r2SCAN predicts that V_{Dy}⁰ in Dy₂Ru₂BeSi₃ (dysprosium ruthenium beryllium silicide) in Amm2, No. 38 (Dy-rich) has a defect formation energy of 4.61 eV.
r²SCAN+rVV10 gives V_{Te}⁰ in ordered Ba₀.₂Ca₀.₈Te in C2/m, No. 12 (Te-rich) a defect formation energy of 4.58 eV.
r2SCAN gives Vac_{N}⁰ in TiVRe₁₀N₆ (titanium vanadium rhenium nitride) in P3m1, No. 156 (N-rich) a defect formation energy of 0.41 eV.
r2SCAN gives a neutral Zn vacancy in Pd9Zn3B in P-3m1 (Zn-rich) a defect formation energy of 2.46 eV.
r²SCAN+U predicts that V_{O}⁰ in Li₃FeAl₂O₆ (lithium iron aluminum oxide) in P4₃2₁2, No. 96 (O-rich) has a defect formation energy of 5.48 eV.
r2SCAN gives V_{O}⁰ in SrCa₃Hf₄O₁₂ (strontium calcium hafnium oxide) in R3, No. 146 (O-rich) a defect formation energy of 7.11 eV.
r2SCAN gives a neutral O vacancy in Hg2Ru2O7 in Fd-3m (O-rich) a defect formation energy of 1.20 eV.
r2SCAN gives V_{N}⁰ in MAX-phase Zr₂InN (N-rich) a defect formation energy of 4.60 eV.
r²SCAN+rVV10 gives V_{Te}⁰ in Sr₁₂Ca₄BiAs₃Te₁₀ in Pm, No. 6 (Te-rich) a defect formation energy of 4.64 eV.
r2SCAN gives a neutral N vacancy in RbB4CN3 in Cmcm (N-rich) a defect formation energy of 7.18 eV.
r²SCAN+rVV10 gives V_{Se}⁰ in HgMoSe₂ (mercury molybdenum selenide) in P6̄m2, No. 187 (Se-rich) a defect formation energy of 3.04 eV.
r2SCAN predicts that V_{Dy}⁰ in Dy₂Ru₂GaSi₃ (dysprosium ruthenium gallium silicide) in P2₁/m, No. 11 (Dy-rich) has a defect formation energy of 4.53 eV.
r²SCAN+rVV10 predicts that V_{Te}⁰ in Cs₅LaBi₄Te₁₀ (cesium lanthanum bismuth telluride) in Cmcm, No. 63 (Te-rich) has a defect formation energy of 2.37 eV.
PBEsol gives V_{O}⁰ in Cu₂WMoO₈ (copper tungsten molybdenum oxide) in P1̄, No. 2 (O-rich) a defect formation energy of 1.72 eV.
r2SCAN gives V_{Ca}⁰ in NaCa₁₂BiSn₄Te₁₈ in P4/mmm, No. 123 (Ca-rich) a defect formation energy of 4.31 eV.
HSE06 predicts that V_{O}⁰ in Li₃Mg₂NbO₆ (lithium magnesium niobium oxide) in Fddd, No. 70 (O-rich) has a defect formation energy of 6.68 eV.
r²SCAN+rVV10 gives V_{Te}⁰ in CdZnMn₂Te₄ (cadmium zinc manganese telluride) in I4̄2m, No. 121 (Te-rich) a defect formation energy of 3.21 eV.
r2SCAN gives V_{Cu}⁰ in delafossite LaCuO₂ in R3̄m, No. 166 (Cu-rich) a defect formation energy of 1.76 eV.
PBE0 gives V_{O}⁰ in CaMnSiO₅ in C2/c, No. 15 (O-rich) a defect formation energy of 1.43 eV.
r2SCAN gives a neutral Sc vacancy in ScIn in Pm-3m (Sc-rich) a defect formation energy of 0.70 eV.
r2SCAN predicts that Vac_{Zn}⁰ in La₄Zn₂TaVO₁₂ in P1̄, No. 2 (Zn-rich) has a defect formation energy of 0.77 eV.
r2SCAN predicts that V_{O}⁰ in Cs₂BeAlTiO₄(AsO₄) in P2₁, No. 4 (O-rich) has a defect formation energy of 2.66 eV.
r2SCAN predicts that a neutral O vacancy in NiCr3Ru4(BO3)8 in P-1 (O-rich) has a defect formation energy of 5.40 eV.
r²SCAN+rVV10 gives V_{Zn}⁰ in zinc-blende ZnS in F4̄3m, No. 216 (Zn-rich) a defect formation energy of 4.62 eV.